First-principles data

We ran PBE0-D3(BJ)//ωB97X-D3(BJ) on gaseous SnEtCl (name: chloro(ethyl)tin) (remark: not checked against measurements) and found that its vertical ionization energy is 8.34 eV, its adiabatic ionization energy is 7.98 eV, its vertical electron affinity EA_v is 1.09 eV, its adiabatic EA is 1.27 eV and its vertical photodetachment energy of the anion is 1.34 eV.
When gaseous Zr(CF3)(OMe)3 (name: trimethoxo(trifluoromethyl)zirconium) is calculated with r2SCAN-D4//ωB97X-D3(BJ) (remark: not checked against measurements), the vertical ionization energy is 9.03 eV, the adiabatic ionization energy (rearranged cation) is 8.47 eV, the adiabatic EA is 0.36 eV and the vertical photodetachment energy of the anion is 1.33 eV.
When gaseous BiH2 (name: bismuth dihydride) is calculated with CCSD(T)//ωB97X-D3(BJ) (remark: not checked against measurements), the vertical ionization energy is 8.11 eV, the vertical electron affinity EA_v is 1.24 eV, the adiabatic EA is 1.28 eV and the vertical photodetachment energy of the anion is 1.25 eV.
We ran ωB97M-V//ωB97X-D3(BJ) on gaseous RhI3 (name: rhodium triiodide) (remark: not checked against measurements; a ground state's spin is unsure) and found that its vertical ionization energy is 8.81 eV, its adiabatic ionization energy (rearranged cation) is 8.76 eV and its adiabatic EA is 3.93 eV.
When gaseous ZrCpF2 (name: (cyclopentadienyl)difluorozirconium) is calculated with B2GP-PLYP-D3(BJ)//ωB97X-D3(BJ) (remark: not checked against measurements), the vertical ionization energy is 6.84 eV, the adiabatic ionization energy is 6.78 eV, the vertical electron affinity EA_v is 0.39 eV, the adiabatic EA is 0.49 eV and the vertical photodetachment energy of the anion is 0.54 eV.
When gaseous SbFBr2 (name: dibromofluoroantimony) is calculated with CCSD(T)//ωB97X-D3(BJ) (remark: not checked against measurements), the vertical ionization energy is 10.37 eV, the adiabatic ionization energy is 10.16 eV, the vertical electron affinity EA_v is 0.48 eV, the adiabatic EA is 1.85 eV and the vertical photodetachment energy of the anion is 3.54 eV.
When gaseous SnOBr (name: bromooxotin) is calculated with PBE0-D3(BJ)//ωB97X-D3(BJ) (remark: not checked against measurements), the vertical ionization energy is 9.86 eV, the adiabatic ionization energy (rearranged cation) is 8.36 eV, the vertical electron affinity EA_v is 2.69 eV, the adiabatic EA is 3.13 eV and the vertical photodetachment energy of the anion is 3.40 eV.
When gaseous In(OMe)3 (name: trimethoxoindium) is calculated with CCSD(T)//ωB97X-D3(BJ) (remark: not checked against measurements), the vertical ionization energy is 10.06 eV, the adiabatic ionization energy is 9.09 eV, the vertical electron affinity EA_v is 0.32 eV, the adiabatic EA is 1.50 eV and the vertical photodetachment energy of the anion is 2.64 eV.
We ran r2SCAN-D4//ωB97X-D3(BJ) on gaseous Ga(vinyl) (name: vinylgallium) (remark: not checked against measurements) and found that its vertical ionization energy is 7.95 eV and its adiabatic ionization energy is 7.76 eV.
When gaseous AlHCl (name: chlorohydridoaluminium) is calculated with PBE0-D3(BJ)//ωB97X-D3(BJ) (remark: not checked against measurements), the vertical ionization energy is 8.39 eV, the vertical electron affinity EA_v is 1.07 eV, the adiabatic EA is 1.49 eV and the vertical photodetachment energy of the anion is 1.84 eV.
When gaseous InF3(py) (name: trifluoro(pyridine)indium) is calculated with r2SCAN-D4//ωB97X-D3(BJ) (remark: not checked against measurements), the vertical ionization energy is 10.55 eV, the IE_ad (cation made up of loosely associated fragments) is 10.10 eV, the vertical electron affinity EA_v is 0.84 eV, the adiabatic EA is 1.39 eV and the vertical photodetachment energy of the anion is 1.75 eV.
We ran PBE0-D3(BJ)//ωB97X-D3(BJ) on gaseous RhO (name: rhodium monoxide) (remark: not checked against measurements) and found that its vertical ionization energy is 8.81 eV, its adiabatic ionization energy is 8.74 eV, its vertical electron affinity EA_v is 1.31 eV, its adiabatic EA is 1.31 eV and its vertical photodetachment energy of the anion is 1.31 eV.
When gaseous AsOBr (name: bromooxoarsenic) is calculated with r2SCAN-D4//ωB97X-D3(BJ) (remark: not checked against measurements), the vertical ionization energy is 10.50 eV, the adiabatic ionization energy is 10.32 eV, the vertical electron affinity EA_v is 1.56 eV, the adiabatic EA is 1.88 eV and the vertical photodetachment energy of the anion is 2.03 eV.
When gaseous Mo(EtCp)(CO)(NO) (name: carbonyl(ethylcyclopentadienyl)(nitrosyl)molybdenum) is calculated with B2GP-PLYP-D3(BJ)//ωB97X-D3(BJ) (remark: not checked against measurements; the double hybrid and the other functionals disagree; spin-contaminated), the vertical ionization energy is 7.97 eV and the adiabatic ionization energy is 7.62 eV.
We ran ωB97M-V//ωB97X-D3(BJ) on gaseous SeHEt (name: ethylhydridoselenium) and found that its vertical ionization energy is 8.80 eV.
We ran PBE0-D3(BJ)//ωB97X-D3(BJ) on gaseous NbEtCl4 (name: tetrachloro(ethyl)niobium) (remark: not checked against measurements) and found that its vertical ionization energy is 9.88 eV, its adiabatic ionization energy is 8.57 eV, its vertical electron affinity EA_v is 2.30 eV, its adiabatic EA is 2.66 eV and its vertical photodetachment energy of the anion is 2.92 eV.
We ran PBE0-D3(BJ)//ωB97X-D3(BJ) on gaseous HfCl3(NCO) (name: trichloro(isocyanato)hafnium) (remark: not checked against measurements) and found that its vertical ionization energy is 11.12 eV, its adiabatic ionization energy is 10.96 eV, its vertical electron affinity EA_v is 0.63 eV, its adiabatic EA is 1.15 eV and its vertical photodetachment energy of the anion is 2.40 eV.
We ran r2SCAN-D4//ωB97X-D3(BJ) on gaseous Mo(CO)5(N2) (name: pentacarbonyl(dinitrogen)molybdenum) and found that its vertical ionization energy is 8.59 eV.
When gaseous SiF2(NHtBu) (name: (tert-butylamido)difluorosilicon) is calculated with PBE0-D3(BJ)//ωB97X-D3(BJ) (remark: not checked against measurements), the vertical ionization energy is 8.30 eV, the adiabatic ionization energy is 7.10 eV, the vertical electron affinity EA_v is 0.77 eV, the adiabatic EA is 1.59 eV and the vertical photodetachment energy of the anion is 2.43 eV.
When gaseous SnF4(AsH3) (name: (arsine)tetrafluorotin) is calculated with r2SCAN-D4//ωB97X-D3(BJ) (remark: not checked against measurements), the vertical ionization energy is 11.34 eV, the IE_ad (cation made up of loosely associated fragments) is 9.77 eV, the vertical electron affinity EA_v is 0.91 eV, the adiabatic EA (anion relaxes to weakly associated fragments) is 2.25 eV and the vertical detachment energy (VDE) of the anion as a loosely bound fragment complex is 4.01 eV.
When gaseous ReO3 (name: rhenium trioxide) is calculated with PBE0-D3(BJ)//ωB97X-D3(BJ), the vertical ionization energy is 11.28 eV.
We ran PBE0-D3(BJ)//ωB97X-D3(BJ) on gaseous Mn(O2CH) (name: (formato)manganese) (remark: not checked against measurements) and found that its vertical ionization energy is 7.56 eV, its adiabatic ionization energy is 7.34 eV, its vertical electron affinity EA_v is 0.65 eV, its adiabatic EA is 0.76 eV and its vertical photodetachment energy of the anion is 1.09 eV.
When gaseous GeMe3(dmae) (name: (2-dimethylaminoethoxy)trimethylgermane) is calculated with ωB97M-V//ωB97X-D3(BJ) (remark: not checked against measurements), the vertical ionization energy is 8.32 eV and the adiabatic ionization energy is 7.21 eV.
We ran PBE0-D3(BJ)//ωB97X-D3(BJ) on gaseous CuF(vtms) (name: fluoro(vinyltrimethylsilane)copper) (remark: not checked against measurements; the double hybrid and the other functionals disagree) and found that its vertical ionization energy is 9.08 eV and its adiabatic ionization energy (rearranged cation) is 8.55 eV.